rev-vdW-DF2 on r²SCAN+rVV10 geometries gives one CO molecule in hydrogenated amorphous silicon, with 10% H (modelled as H12Si108) (at one cell's bottleneck, in a ring of 16 Si atoms, centred 1.37 Å from the nearest atom of the undisturbed glass, closest contact C to H 1.89 Å) (remark: not checked against measurements; a learned potential made the glass; for the intact gas, which may also react with the glass) an overall permeation barrier along the optimal minimum-energy path (MEP) through the glass, referenced to the isolated gas species of 1.45 eV and an overall diffusion barrier along the optimal minimum-energy path (MEP) through the glass, referenced to the lowest-energy site of 1.39 eV. PBE0-D3(BJ) on r²SCAN+rVV10 geometries predicts that one Ar atom in CH2-bridged OSG (SiCOH) with CH2 at 25% of the bridging sites (modeled as Si32C16O48H32) (at the bottleneck of one simulation cell, in a ring of 10 Si, 3 C and 7 O atoms, centered 1.68 Å from the nearest atom of the unperturbed glass, shortest contact Ar–H 2.31 Å) (remark: not checked against measurements; the glass is a bond-switching model) has an overall permeation barrier along the optimal minimum-energy path (MEP) through the glass, referenced to the isolated gas species of 1.08 eV and an overall diffusion barrier along the optimal minimum-energy path (MEP) through the glass, referenced to the lowest-energy site of 1.32 eV. PBE0-D3(BJ) on r²SCAN+rVV10 geometries predicts that one CO molecule in hydrogenated a-SiC containing 42 atom % H (Si40C44H60 supercell) (bottleneck aperture in one simulation box, ringed by 12 Si and 12 C atoms, centered 1.31 Å from the closest atom of the empty glass, 2.06 Å C-to-H closest contact) (remark: not checked against measurements; the glass is a bond-switching model; for the intact gas, which may also react with the glass) has an overall permeation barrier along the optimal minimum-energy path (MEP) through the glass, referenced to the isolated gas species of 1.77 eV and an overall diffusion barrier along the optimal minimum-energy path (MEP) through the glass, referenced to the lowest-energy site of 1.52 eV. rev-vdW-DF2 on r²SCAN+rVV10 geometries gives one HF molecule in phosphosilicate glass with one P to eight Si (modelled as Si32P4O74) (at one cell's bottleneck, in a ring of 7 Si, 2 P and 9 O atoms, centred 2.3 Å from the nearest atom of the undisturbed glass, closest contact H to O 1.70 Å) (remark: not checked against measurements; the glass is a bond-switching model) an overall permeation barrier along the optimal minimum-energy path (MEP) through the glass, referenced to the isolated gas species of -0.02 eV and an overall diffusion barrier along the optimal minimum-energy path (MEP) through the glass, referenced to the lowest-energy site of 0.56 eV. PBE0-D3(BJ) on r²SCAN+rVV10 geometries predicts that one H2O molecule in compacted SiO2 glass (bottleneck geometry for a single cell: centre to nearest atom of the empty glass 2.01 Å, ring composition 10 Si and 10 O, shortest guest–glass separation H···O 1.87 Å) (remark: not checked against measurements; the glass is a bond-switching model; a lower path may be missing) has an overall permeation barrier along the optimal minimum-energy path (MEP) through the glass, referenced to the isolated gas species of 0.61 eV and an overall diffusion barrier along the optimal minimum-energy path (MEP) through the glass, referenced to the lowest-energy site of 1.10 eV. rev-vdW-DF2 on r²SCAN+rVV10 geometries predicts that one Ne atom in silicon oxycarbide (amorphous, 9 at% C, 0 at% H, model formula Si42C10O64) (bottleneck geometry for a single cell: centre to nearest atom of the empty glass 2.28 Å, ring composition 7 Si and 7 O, shortest guest–glass separation Ne···O 2.43 Å) (remark: not checked against measurements; the glass is a bond-switching model) has an overall permeation barrier along the optimal minimum-energy path (MEP) through the glass, referenced to the isolated gas species of 0.31 eV and an overall diffusion barrier along the optimal minimum-energy path (MEP) through the glass, referenced to the lowest-energy site of 0.41 eV. r²SCAN+rVV10 gives one Ar atom in borophosphosilicate glass (Si28B6P4O75, B:P:Si = 3:2:14) (remark: not checked against measurements; the glass is a bond-switching model) a median permeation barrier over 5 cells (highest point on the lowest-barrier path through the glass, relative to the free gas) of 0.98 eV, a ZPE-corrected permeation barrier (highest point on the lowest-barrier path through the glass, relative to the free gas, median of 5 cells) of 1.01 eV, a median diffusion barrier over 5 cells (highest point on the lowest-barrier path through the glass, relative to the lowest-energy site) of 1.17 eV and a ZPE-corrected diffusion barrier (highest point on the lowest-barrier path through the glass, relative to the most stable site, median of 5 cells) of 1.18 eV. r²SCAN+rVV10 gives one He atom in vitreous Zr2Al2O7 (one amorphous cell, at its Al3Zr1O4 ring bottleneck, nearest atom 1.66 Å from the center in the gas-free matrix, minimum penetrant–matrix distance He–O 1.97 Å) (remark: not checked against measurements; a learned potential made the glass) an overall permeation barrier along the optimal minimum-energy path (MEP) through the glass, referenced to the isolated gas species of 1.95 eV, an overall diffusion barrier along the optimal minimum-energy path (MEP) through the glass, referenced to the lowest-energy site of 1.79 eV and a permeation-barrier zero-point correction ΔE_ZPE of 0.10 eV. rev-vdW-DF2 on r²SCAN+rVV10 geometries gives one Kr atom in vitreous HfO2 (remark: not checked against measurements; a learned potential made the glass; in some cells the gas only turns or shifts at the saddle, or the barrier is only a lower bound for its path, or a lower path may be missing, or one of the path's saddles is unconfirmed, so the barrier may be too low) a median permeation barrier over 5 cells (highest point on the lowest-barrier path through the glass, relative to the free gas) of 6.41 eV and a median diffusion barrier over 5 cells (highest point on the lowest-barrier path through the glass, relative to the lowest-energy site) of 4.05 eV. rev-vdW-DF2 on r²SCAN+rVV10 geometries gives one N2 molecule in vitreous Si2N2O (bottleneck in one glass model, ring made of 6 Si, 5 N and 1 O atoms, centred 1.88 Å from the nearest unperturbed host atom, closest guest–host contact N–O at 2.18 Å) (remark: not checked against measurements; a learned potential made the glass; for the intact gas, which may also react with the glass) an overall permeation barrier along the optimal minimum-energy path (MEP) through the glass, referenced to the isolated gas species of 3.31 eV and an overall diffusion barrier along the optimal minimum-energy path (MEP) through the glass, referenced to the lowest-energy site of 3.60 eV. rev-vdW-DF2 on r²SCAN+rVV10 geometries gives one Kr atom in amorphous SiBCN with 8 at.% H (Si28B24N54C8H10 model) (at one cell's bottleneck, in a ring of 5 Si, 2 B, 2 C and 5 N atoms, centred 1.85 Å from the nearest atom of the undisturbed glass, closest contact Kr to B 2.52 Å) (remark: not checked against measurements; the glass is a bond-switching model) an overall permeation barrier along the optimal minimum-energy path (MEP) through the glass, referenced to the isolated gas species of 2.03 eV and an overall diffusion barrier along the optimal minimum-energy path (MEP) through the glass, referenced to the lowest-energy site of 2.44 eV. PBE0-D3(BJ) on r²SCAN+rVV10 geometries gives one H2O molecule in hydrogenated amorphous silicon nitride (a-SiN:H, 20 at.% H, Si44N62H26 supercell) (bottleneck geometry for a single cell: centre to nearest atom of the empty glass 1.4 Å, ring composition 9 Si and 9 N, shortest guest–glass separation H···N 1.49 Å) (remark: not checked against measurements; the glass is a bond-switching model; for the intact gas, which may also react with the glass) an overall permeation barrier along the optimal minimum-energy path (MEP) through the glass, referenced to the isolated gas species of 0.89 eV and an overall diffusion barrier along the optimal minimum-energy path (MEP) through the glass, referenced to the lowest-energy site of 1.66 eV. r²SCAN on r²SCAN+rVV10 geometries predicts that one H2 molecule in amorphous GeS2 (at one cell's bottleneck, centred 2.71 Å from the nearest atom of the undisturbed glass, closest contact H to S 2.71 Å) (remark: not checked against measurements; a learned potential made the glass) has an overall permeation barrier along the optimal minimum-energy path (MEP) through the glass, referenced to the isolated gas species of 0.22 eV and an overall diffusion barrier along the optimal minimum-energy path (MEP) through the glass, referenced to the lowest-energy site of 0.26 eV. r²SCAN+rVV10 gives one NH3 molecule in F-doped silicon oxide (SiOF) with 7 at.% F (amorphous Si36F8O68 model) (passing through the bottleneck of one cell (ring of 10 Si and 10 O), centred 1.72 Å from the nearest atom of the undeformed glass, tightest contact N to Si at 2.00 Å) (remark: not checked against measurements; the glass is a bond-switching model) an overall permeation barrier along the optimal minimum-energy path (MEP) through the glass, referenced to the isolated gas species of 0.22 eV, an overall diffusion barrier along the optimal minimum-energy path (MEP) through the glass, referenced to the lowest-energy site of 0.69 eV and a permeation-barrier zero-point correction ΔE_ZPE of 0.15 eV. rev-vdW-DF2 on r²SCAN+rVV10 geometries predicts that one Ne atom in organosilicate glass (SiCOH) with one methyl group to each Si (modelled as Si22C22O33H66) (at one cell's bottleneck, centred 1.56 Å from the nearest atom of the undisturbed glass, closest contact Ne to H 2.48 Å) (remark: not checked against measurements; the glass is a bond-switching model) has an overall permeation barrier along the optimal minimum-energy path (MEP) through the glass, referenced to the isolated gas species of 0.10 eV and an overall diffusion barrier along the optimal minimum-energy path (MEP) through the glass, referenced to the lowest-energy site of 0.19 eV. r²SCAN on r²SCAN+rVV10 geometries predicts that one He atom in porous organosilicate glass (SiCOH) with two methyl groups to three Si (modelled as Si27C18O45H54) (at one cell's bottleneck, centred 2.95 Å from the nearest atom of the undisturbed glass, closest contact He to H 2.96 Å) (remark: not checked against measurements; the glass is a bond-switching model) has an overall permeation barrier along the optimal minimum-energy path (MEP) through the glass, referenced to the isolated gas species of 0.00 eV and an overall diffusion barrier along the optimal minimum-energy path (MEP) through the glass, referenced to the lowest-energy site of 0.00 eV. r²SCAN+rVV10 predicts that one NO molecule in amorphous SiCN:H with a hydrogen content of 21 at.% (simulation cell Si46N32C26H28) (at the limiting aperture of a single model cell, centered 1.83 Å from the closest atom of the undeformed glass, with a nearest contact of 1.93 Å from diffusant O to network H) (remark: not checked against measurements; the glass is a bond-switching model; the search can miss sites where the gas takes an electron or reacts; for the intact gas, which may also react with the glass; the gas reacts beyond the saddle) has an overall permeation barrier along the optimal minimum-energy path (MEP) through the glass, referenced to the isolated gas species of 0.89 eV, an overall diffusion barrier along the optimal minimum-energy path (MEP) through the glass, referenced to the lowest-energy site of 1.27 eV and a permeation-barrier zero-point correction ΔE_ZPE of 0.05 eV. r²SCAN+rVV10 gives one triplet O2 molecule in vitreous HfSiO4 (bottleneck site of one cell, centred 1.89 Å from the nearest atom of the original gas-free glass, encircled by 1 Hf, 5 Si and 6 O ring atoms, nearest contact oxygen to oxygen at 2.37 Å) (remark: not checked against measurements; a learned potential made the glass; the search can miss sites where the gas takes an electron or reacts) an overall permeation barrier along the optimal minimum-energy path (MEP) through the glass, referenced to the isolated gas species of 1.29 eV, an overall diffusion barrier along the optimal minimum-energy path (MEP) through the glass, referenced to the lowest-energy site of 1.49 eV and a permeation-barrier zero-point correction ΔE_ZPE of 0.06 eV. r²SCAN on r²SCAN+rVV10 geometries predicts that one NH3 molecule in vitreous Si4O5N2 (at the limiting aperture of a single model cell, centered 2.31 Å from the closest atom of the undeformed glass, with a nearest contact of 1.96 Å from diffusant H to network O) (remark: not checked against measurements; a learned potential made the glass; one of the path's saddles is unconfirmed, so the barrier may be too low) has an overall permeation barrier along the optimal minimum-energy path (MEP) through the glass, referenced to the isolated gas species of 0.55 eV and an overall diffusion barrier along the optimal minimum-energy path (MEP) through the glass, referenced to the lowest-energy site of 1.48 eV. PBE0-D3(BJ) on r²SCAN+rVV10 geometries predicts that one H2 molecule in vitreous ZrO2 (bottleneck geometry for a single cell: centre to nearest atom of the empty glass 0.64 Å, ring composition 4 Zr and 4 O, shortest guest–glass separation H···O 1.90 Å) (remark: not checked against measurements; a learned potential made the glass; bonds of the glass change; for the intact gas, which may also react with the glass) has an overall permeation barrier along the optimal minimum-energy path (MEP) through the glass, referenced to the isolated gas species of 2.01 eV and an overall diffusion barrier along the optimal minimum-energy path (MEP) through the glass, referenced to the lowest-energy site of 1.80 eV. rev-vdW-DF2 on r²SCAN+rVV10 geometries predicts that one CH4 molecule in a-C:H (36 at.% H, C96H54) (at the migration bottleneck of one glass model, centred 1.52 Å from the nearest atom before gas insertion, tightest contact 1.38 Å from guest H to host H) (remark: not checked against measurements; the glass is a bond-switching model) has an overall permeation barrier along the optimal minimum-energy path (MEP) through the glass, referenced to the isolated gas species of 3.76 eV and an overall diffusion barrier along the optimal minimum-energy path (MEP) through the glass, referenced to the lowest-energy site of 4.13 eV. r²SCAN+rVV10 gives one He atom in vitreous TiO2 (at the limiting aperture of a single model cell, centered 1.77 Å from the closest atom of the undeformed glass, with a nearest contact of 2.03 Å from diffusant He to network O) (remark: not checked against measurements; a learned potential made the glass; what the saddle joins is unconfirmed; the barrier is only a lower bound for its path) an overall permeation barrier along the optimal minimum-energy path (MEP) through the glass, referenced to the isolated gas species of 1.27 eV, an overall diffusion barrier along the optimal minimum-energy path (MEP) through the glass, referenced to the lowest-energy site of 1.14 eV and a permeation-barrier zero-point correction ΔE_ZPE of 0.07 eV. r²SCAN+rVV10 gives one Kr atom in hydrogenated amorphous silicon carbonitride (SiCN:H) with 39% H (modelled as Si36N22C28H54) (remark: not checked against measurements; the glass is a bond-switching model) a median permeation barrier over 5 cells (highest point on the lowest-barrier path through the glass, relative to the free gas) of 0.92 eV, a ZPE-corrected permeation barrier (highest point on the lowest-barrier path through the glass, relative to the free gas, median of 5 cells) of 0.94 eV, a median diffusion barrier over 5 cells (highest point on the lowest-barrier path through the glass, relative to the lowest-energy site) of 1.06 eV and a ZPE-corrected diffusion barrier (highest point on the lowest-barrier path through the glass, relative to the most stable site, median of 5 cells) of 1.07 eV. r²SCAN+rVV10 predicts that one Kr atom in vitreous Al2O3 (bottleneck geometry for a single cell: centre to nearest atom of the empty glass 1.22 Å, ring composition 5 Al and 5 O, shortest guest–glass separation Kr···O 2.44 Å) (remark: not checked against measurements; a learned potential made the glass; bonds of the glass change) has an overall permeation barrier along the optimal minimum-energy path (MEP) through the glass, referenced to the isolated gas species of 5.60 eV, an overall diffusion barrier along the optimal minimum-energy path (MEP) through the glass, referenced to the lowest-energy site of 3.40 eV and a permeation-barrier zero-point correction ΔE_ZPE of 0.03 eV. rev-vdW-DF2 on r²SCAN+rVV10 geometries gives one He atom in amorphous SiO2 with one OH group to six Si (modelled as Si36O75H6) (at one cell's bottleneck, centred 2.49 Å from the nearest atom of the undisturbed glass, closest contact He to O 2.55 Å) (remark: not checked against measurements; the glass is a bond-switching model) an overall permeation barrier along the optimal minimum-energy path (MEP) through the glass, referenced to the isolated gas species of 0.08 eV and an overall diffusion barrier along the optimal minimum-energy path (MEP) through the glass, referenced to the lowest-energy site of 0.14 eV. r²SCAN on r²SCAN+rVV10 geometries gives one Ar atom in amorphous Si3N4 (remark: not checked against measurements; a learned potential made the glass; in some cells a lower path may be missing, or the gas only turns or shifts at the saddle, or counted from a lower form of the glass) a median permeation barrier over 5 cells (highest point on the lowest-barrier path through the glass, relative to the free gas) of 7.55 eV and a median diffusion barrier over 5 cells (highest point on the lowest-barrier path through the glass, relative to the lowest-energy site) of 6.10 eV. rev-vdW-DF2 on r²SCAN+rVV10 geometries predicts that one Xe atom in organosilicate glass (SiCOH) with one methyl group to three Si (modelled as Si30C10O55H30) (remark: not checked against measurements; the glass is a bond-switching model; in some cells the top is approximate, as no saddle converged) has a median permeation barrier over 5 cells (highest point on the lowest-barrier path through the glass, relative to the free gas) of 0.89 eV and a median diffusion barrier over 5 cells (highest point on the lowest-barrier path through the glass, relative to the lowest-energy site) of 1.30 eV. r²SCAN on r²SCAN+rVV10 geometries gives one triplet O2 molecule in amorphous SiOCN with 11 at.% H (Si40O40N18C10H14 model) (at one cell's bottleneck, in a ring of 8 Si, 1 C, 2 N and 5 O atoms, centred 2.12 Å from the nearest atom of the undisturbed glass, closest contact O to H 2.27 Å) (remark: not checked against measurements; the glass is a bond-switching model; the search can miss sites where the gas takes an electron or reacts) an overall permeation barrier along the optimal minimum-energy path (MEP) through the glass, referenced to the isolated gas species of 0.33 eV and an overall diffusion barrier along the optimal minimum-energy path (MEP) through the glass, referenced to the lowest-energy site of 0.42 eV.